{"formula": "Y4SnTe4", "sg": "C2/m, no. 12", "case": "electrons in the conduction band", "xc": "r²SCAN + SOC", "remark": "The undoped crystal's own electrons and holes change the coefficient by 10 μV/K or more up to 10²⁰ per cm³ at 300 K, up to 10²⁰ at 600 K and up to 10²⁰ at 900 K, and the second set's often at heavier doping and lower temperature too. Those values hang on the overlap, and on giving electrons and holes the same relaxation time. r2SCAN can close a real gap. HSE06 gives these bands no gap", "Seebeck coefficient S at room temperature and doping concentration 1e+18 cm⁻³ [μV K⁻¹]": -33, "Seebeck coefficient S at room temperature and doping concentration 1e+19 cm⁻³ [μV K⁻¹]": -34, "Seebeck coefficient S at room temperature and doping concentration 1e+20 cm⁻³ [μV K⁻¹]": -38, "Seebeck coefficient S at room temperature and doping concentration 1e+21 cm⁻³ [μV K⁻¹]": -24}
{"formula": "In5As3Se3", "sg": "Pmm2", "xc": "r²SCAN + SOC", "remark": "The undoped crystal's own electrons and holes change the coefficient by 10 μV/K or more up to 10¹⁹ per cm³ at 600 K and up to 10¹⁹ at 900 K, and the second set's often at heavier doping and lower temperature too. Those values, of which some even have their sign reversed, hang on the gap, and on giving electrons and holes the same relaxation time. r2SCAN usually makes a gap too narrow. HSE06 gives these bands a gap of 0.85 eV", "thermoelectric power of the undoped crystal parallel to the c axis at room temperature [μV K⁻¹]": -642, "thermoelectric power of the undoped crystal parallel to the c axis at 600 K [μV K⁻¹]": -340, "thermoelectric power of the undoped crystal parallel to the c axis at 900 K [μV K⁻¹]": -251}
{"formula": "Ba3Sn2", "sg": "P4_32_12, no. 96", "case": "at a temperature of 300 K", "xc": "r²SCAN", "median heat-carrier MFP [nm]": 18, "median group velocity of heat-carrying phonons [km/s]": 1.6, "median τ of heat-carrying phonons [ps]": 9.8}
{"formula": "LaCuSn", "sg": "P63/mmc", "case": "holes", "xc": "r²SCAN + SOC", "remark": "The undoped crystal's own electrons and holes change the coefficient by 10 μV/K or more up to 10²⁰ per cm³ at 300 K, up to 10²¹ at 600 K and up to 10²¹ at 900 K, and the second set's often at heavier doping and lower temperature too. Those values, of which some even have their sign reversed, hang on the overlap, and on giving electrons and holes the same relaxation time. r2SCAN can close a real gap. HSE06 gives these bands no gap", "Seebeck coefficient S at room temperature and doping concentration 1e+18 cm⁻³ [μV K⁻¹]": -12, "Seebeck coefficient S at room temperature and doping concentration 1e+19 cm⁻³ [μV K⁻¹]": -12, "Seebeck coefficient S at room temperature and doping concentration 1e+20 cm⁻³ [μV K⁻¹]": -12, "Seebeck coefficient S at room temperature and doping concentration 1e+21 cm⁻³ [μV K⁻¹]": 9}